Simulation summary

Cu4Ti3Mg in R-3m, no. 166 by SevenNet-0 (machine-learned potential) (remark: without LO-TO splitting) → maximum zone-center phonon frequency (no LO-TO splitting) 244 1/cm
NbSn3S3Se5 in P3m1, no. 156 by MS2 → computed E_gap 0.0 eV
CoPtNi6Si8 in Pm by PET-OMat-S (machine-learned potential) → minimum optical phonon frequency ω_min at the Γ point (imaginary modes negative) 91.65 1/cm
SnAu4K4Ge in C2, no. 5 by PET-MAD-S 1.6 (machine-learned potential) → K_0 28 GPa
AuPd5P in P4/mmm, no. 123 by PET-MAD-S 1.6 (machine-learned potential) → enthalpy of formation -0.3 eV/atom
SnSi3O8 in Immm, -2.25% uniaxial strain along [100], other dimensions held by MACE-MPA-0 (machine-learned potential) → energy relative to the unstrained structure 8.981 meV/atom, uniaxial stress (tension positive) -14.21 GPa
ZnCuAu2 in P4/mmm, no. 123 by DFT (PBEsol) (remark: doubtful) → Fermi-surface average of v_F 11.47 10⁵ m/s
GdNi2P2 in I4/mmm, -0.8% uniaxial strain along [100] by DFT (PBEsol) → DOS within ~0.2 eV of E_F 0.336 states/eV per atom, degree of spin polarisation around E_F -2.40 %, largest atomic spin magnetic moment 6.750 μ_B, energy relative to the unstrained structure 0.672 meV/atom, uniaxial stress (tension positive) -1.883 GPa
CoIr2V in Pmmn, no. 59 by vdW-DF-cx → computed E_gap 0.0 eV
GaNiRuLi in F-43m, no. 216 by TM → enthalpy of formation -0.2 eV/atom
Cu2MgSiSSe3 in Cm by r2SCAN meta-GGA → mean atomic volume 21 A^3/atom
Zn4PbS3Se2 in Imm2, no. 44 by PET-OMat-S (machine-learned potential) → mean atomic volume 24 A^3/atom
dimanganese diphosphate in P21/c, no. 14 by r2SCAN meta-GGA → enthalpy of formation -2.4 eV/atom
C6H18N8O6S2 in P-1 by HSE06+D3 → computed E_gap 4.3 eV
C6H12N2PdS4 in P-1, no. 2, external pressure of 4.5 GPa by rVV10 → computed E_gap 1.8 eV
strontium monoxide in P63/mmc, no. 194 by AM05 (remark: doubtful) → K_0 72 GPa; vs expt.: SrO (Fm-3m): bulk modulus 84.4 GPa (240 K, from single-crystal elastic constants)